Crystal; Symmetry; Case; Theory; Remark; Energy of substitution [eV]
Rb2Na2ThO4; C2/m, #12; substitutional Ca on the Na site, 1-in-6 replacement; LDA; doubtful: it includes the strain energy of another functional's geometry; -1.5
Mg2InSbN4; Pmn21, #31; substitutional Bi on the Sb site, 1-in-4 replacement; vdW-DF2; doubtful: it includes the strain energy of another functional's geometry; 1.4
TaMo3CN3; P3m1, #156; substitutional Si on the C site, 1-in-4 replacement; vdW-DF-cx; doubtful: it includes the strain energy of another functional's geometry; 3.1
gamma-WO3; -; substitutional Sc on the W site (site 1 of 2), 1-in-8 replacement; AM05; doubtful: it includes the strain energy of another functional's geometry; 3.4
Fe2CoAl; Pmmm, #47; substitutional Zn on the Al site, 1-in-8 replacement; PBEsol; -; 1.3
WSTe; -; substitutional Nb on the W site (6-fold site) in a sheet, 1-in-12 replacement; r2SCAN; -; -1.2
Rb2PdAgF6; I4/mmm, #139; substitutional Ca on the Rb site, 1-in-6 replacement; r2SCAN; -; -1.8
stannite-type Cu2ZnSnS4; -; substitutional Ru on the Zn site, 1-in-5 replacement; LDA; doubtful: it includes the strain energy of another functional's geometry; 2.5
V2TiMoS8; Pmm2, #25; substitutional Pb on the vanadium site (site 2 of 2), 1-in-4 replacement; r2SCAN+rVV10; -; 5.6
Al; I4/mmm, #139; Pb at a substitutional site, 1-in-36 replacement; PBEsol; -; 1.4
ZrSn2S6; P-31m, #162; substitutional N on the S site, 1-in-18 replacement; LDA; doubtful: it includes the strain energy of another functional's geometry; 1.9
thortveitite-type In2Ge2O7; C2/m; Y substituting for In, 1 in 6; r2SCAN; -; -5.6
chalcopyrite MgGeP2; -; substitutional Hf on the Mg site, 1-in-8 replacement; r2SCAN+D3(BJ); -; 1.4
RuNiCu8Al2; P3m1, #156; substitutional Au on the Ni site, 1-in-4 replacement; MACE-MPA-0 (machine-learned potential); -; 0.4
2H-TaSe2; -; substitutional I on the Se site, 1-in-16 replacement; rVV10; -; -0.2
Au; Fm-3m, #225; Hf at a substitutional site, 1-in-27 replacement; r2SCAN+SOC; doubtful; -1.6